Formula; Space group; Case; Functional; Result
V5Ru; Cmmm; +0.75% biaxial strain in the (100) plane; PET-OMAD-S (machine-learned potential); lowest optical phonon at the zone centre (negative if imaginary) 206.0 cm⁻¹
ThCs2Cl4Br2; C2/m, #12; -; r2SCAN+D3(BJ)+SOC; volume 35.0 Å³ per atom